compound & space group & system & method & remark & result \\
\hline
SmMn$_{6}$Sn$_{6}$ & P6/mmm & - & PBE & - & volume per atom 18.0 Å³ per atom \\
LiPSe2 & C2/m & - & r2SCAN & - & enthalpy of formation -0.58 eV per atom \\
trigonal FePO$_{4}$ & - & -1.5% isotropic strain within the (11$\bar{2}$0) plane & PBE0 & not the ground state & calculated E$_{gap}$ 4.80 eV \\
HfZrTi$_{2}$Si$_{8}$ & Amm2 & -2% isotropic strain within the (001) plane & r2SCAN & - & volume per atom 15.0 Å³ per atom \\
pseudocubic CdIn$_{2}$Se$_{4}$ & - & ε = -3.6% along [100], all other strain components zero & PBEsol & - & mean nearest-neighbor separation 2.596 angstrom; smallest first-neighbour distance of cadmium 2.622 angstrom; distance from Cd to its farthest first-shell neighbor 2.622 angstrom \\
TiTa$_{2}$C$_{2}$Si & P$\bar{3}$m1 & - & MACE-MPA-0 (machine-learned potential) & - & enthalpy of formation -0.59 eV per atom \\
YCd$_{3}$ & Fm$\bar{3}$m & - & optB88-vdW & without LO-TO splitting & maximum zone-center phonon frequency (no LO-TO splitting) 146 cm⁻¹ \\
HfGeO$_{4}$ & Cmmm & - & r2SCAN & - & orientationally averaged effective hole mass (harmonic average) 1.720 m₀; VRH shear modulus G 123.2 GPa; isotropic Young's modulus in the Voigt–Reuss–Hill (VRH) scheme 315.3 GPa; VRH Poisson's ratio 0.279; longitudinal acoustic velocity (polycrystalline average) 7.106 km/s \\
CuGe$_{2}$ & Fmmm & - & r2SCAN & - & DOS within ~0.4 eV of E$_{F}$ 0.330 states/eV per atom \\
Sr$_{3}$AsBi & Pm$\bar{3}$m & - & PBEsol & - & VRH shear modulus G 20.61 GPa; isotropic Young's modulus in the Voigt–Reuss–Hill (VRH) scheme 50.58 GPa; elastic stiffness constant C$_{11}$ 83.38 GPa; elastic stiffness constant C$_{12}$ 4.65 GPa; elastic stiffness constant C$_{44}$ 12.95 GPa; VRH Poisson's ratio 0.227 \\
SnCl4 & P-43m & - & r²SCAN+D3(BJ) & - & volume per atom 30.0 Å³ per atom \\
CoCu & P$\bar{6}$m2 & - & PBE & - & net magnetization 0.79 μ_B/atom \\